Calculated properties

At the r2SCAN+rVV10 level, the reaction AsH* → As* + H* (decomposition of an adsorbed fragment; the group's H moves to a surface Si atom that is three or more bonds from its site) bridging neighbouring atoms of two dimers in one row (Si and Si) on Si(001) 2×1 surface without co-adsorbates (2.36 nm² cell) (remark: the reference surface relaxed to a lower form) shows a transition-state interatomic distance of the H–Si bond made in the reaction of 1.81 Å, a transition-state interatomic distance of the As–H bond broken in the reaction of 2.13 Å and a νi(TS), lower bound of 856 cm-1.